First-principles data

At the r²SCAN+rVV10 with HSE06 band edges level, the zinc fluoride (101)/titanium dioxide (100) (P4₂/mnm) heterojunction shows a valence offset (film less substrate) of -1.85 eV and a conduction offset (film less substrate) of 0.927 eV.

At the r²SCAN+rVV10 with HSE06 band edges level, Pa-3 FeS2(100) on Pnnm FeP2(101) shows a valence offset (film less substrate) of -0.991 eV and a conduction offset (film less substrate) of -0.367 eV.

At the r²SCAN+rVV10 with HSE06 band edges level, the La₂TiO₅(100)/copper gallium diselenide (110) heterojunction, coincidence cell 2 shows a valence offset (film less substrate) of -2.60 eV and a conduction offset (film less substrate) of 1.13 eV.

According to r²SCAN+rVV10 with HSE06 band edges, the zinc selenide (110)/bismuth silicon oxide (110) heterojunction has a valence offset (film less substrate) of 0.846 eV and a conduction offset (film less substrate) of -0.183 eV.

At the r²SCAN+rVV10 with HSE06 band edges level, I-42d CuGaS2(101) on P-4m2 Ga2AsP(100) [zincblende (110)] shows a valence offset (film less substrate) of -0.371 eV and a conduction offset (film less substrate) of 0.0528 eV.

According to r²SCAN+rVV10 with HSE06 band edges, the yttrium scandate (100)/cubic zinc sulfide (100) heterojunction, coincidence cell 2 has a valence offset (film less substrate) of -1.80 eV and a conduction offset (film less substrate) of 1.10 eV.

According to r²SCAN+rVV10 with HSE06 band edges, the lanthanum oxybromide (001)/sodium bromide (100) heterojunction, coincidence cell 2 has a valence offset (film less substrate) of -0.850 eV and a conduction offset (film less substrate) of -1.16 eV.

At the r²SCAN+rVV10 with HSE06 band edges level, the tungsten disulfide (0001)/rhombohedral alumina(0001) heterojunction, coincidence cell 2 shows a valence offset (film less substrate) of 1.68 eV and a conduction offset (film less substrate) of -5.01 eV.

At the r²SCAN+rVV10 with HSE06 band edges level, the calcium cyanamide (011̄2)/ZnPdF₆(011̄2) heterojunction shows a valence offset (film less substrate) of 2.62 eV and a conduction offset (film less substrate) of 3.58 eV.

At the r²SCAN+rVV10 with HSE06 band edges level, the rhombohedral copper aluminum oxide (011̄2)/tricalcium tungstate (001) heterojunction shows a valence offset (film less substrate) of 1.77 eV and a conduction offset (film less substrate) of 0.647 eV.

At the r²SCAN+rVV10 with HSE06 band edges level, P41212 SiO2(100) on F-43m ZnSe(110) shows a valence offset (film less substrate) of -2.35 eV and a conduction offset (film less substrate) of 2.86 eV.

Experiment gives the interface of GaN with HfO2 a valence band offset of 0.3 eV (in size) and a conduction band offset of 2.5 eV (HfO2's edge is the higher, plasma oxidation of Hf, XPS). According to r²SCAN+rVV10 with HSE06 band edges, the hexagonal gallium nitride (101̄0)/cubic hafnium oxide (111) heterojunction has a valence offset (film less substrate) of 1.48 eV and a conduction offset (film less substrate) of -0.752 eV.

At the r²SCAN+rVV10 with HSE06 band edges level, F-43m InP(100) on Pnma SrZrO3(010), fit 2 shows a valence offset (film less substrate) of 2.05 eV and a conduction offset (film less substrate) of -1.87 eV.

At the r²SCAN+rVV10 with HSE06 band edges level, the lead bromide (101)/palladium thiophosphate (0001) heterojunction shows a valence offset (film less substrate) of -0.186 eV and a conduction offset (film less substrate) of 0.803 eV.

According to r²SCAN+rVV10 with HSE06 band edges, the copper vanadium selenide (110)/lanthanum ferrite (100) heterojunction has a valence offset (film less substrate) of 1.36 eV and a conduction offset (film less substrate) of -0.599 eV.

At the r²SCAN+rVV10 with HSE06 band edges level, the titanium dioxide (112) (I4₁/amd)/AlGaN₂(100) [wurtzite (11-20)] heterojunction shows a valence offset (film less substrate) of -0.968 eV and a conduction offset (film less substrate) of -1.76 eV.